interstitial B at the coincidence interface of tetragonal MoSi2(110) with O-terminated α-quartz SiO2(0001) (one impurity atom per 1.59 nm², near-coincidence match of 9:7 surface cells, in-plane rotation 19°, misfit accommodated by straining SiO2 4.4% and 4%) was studied in RPBE (remark: not checked against measurements; an idealized interface, with no sites tried inside the SiO2; the partner has distorted), where its segregation energy from an interstitial site in bulk MoSi2 (negative if bound) (most stable site) equals -2.08 eV.